Q: What does LAK + Boltzmann transport with a constant mean free path give for NbPS in Immm, no. 71 (r2SCAN structure, axes a < b < c) (remark: the same calculation in r2SCAN missed its lab check; so anisotropic that a polycrystal's value can lie far from the mean)?
A: The low-field Hall coefficient R0 for H ∥ a at T = 295 K is 3.16 ×10⁻¹⁰ m³/C, the ordinary RH (B ∥ b, B → 0, 295 K) is -13.1 ×10⁻¹⁰ m³/C, the ordinary weak-field Hall coefficient at 295 K with the field along the c axis (negative for electron-like carriers) is -2.10 ×10⁻¹⁰ m³/C and the ordinary Hall coefficient R0 in the weak-field limit at 295 K, averaged over directions (negative for electron-like carriers) is -4.00 ×10⁻¹⁰ m³/C.